Simulation summary

compound  symmetry  system  functional  avg. Bader charge (3 As sites, 2.7 Å from defect center) [e]  Bader partial charge q on one indium atom lying 3.0 Å from the defect center [e]  avg. Bader charge (2 Ga sites, 3.1 Å from defect center) [e]  Bader partial charge q on one arsenic atom lying 3.6 Å from the defect center [e]  avg. Bader charge (2 As sites, 3.7 Å from defect center) [e]  Bader partial charge q on one arsenic atom lying 3.8 Å from the defect center [e]
CuAu-I ordered InGaAs2  P-4m2  Sn on In's site next to interstitial H, In and Ga in alternate (001) planes (the real alloy is mostly random), charge 0  DFT (r2SCAN)  -0.67  0.75  0.70  -0.68  -0.68  -0.67